Simulation summary

rev-vdW-DF2 run on the reaction Al(N(CH3)2)3* + ScI3* → Al(N(CH3)2)3I* + ScI2* on Al/Sc-terminated Al3Sc(111) finished: Sc-I distance in the transition state (breaking bond) = 4.82 Å, Al-I distance in the transition state (forming bond) = 3.04 Å, magnitude of the transition state's imaginary frequency (rigid slab) = 31 cm-1, net Bader charge on the adsorbate in the transition state = -0.92 e, zero-point correction to the forward barrier = 0.03 eV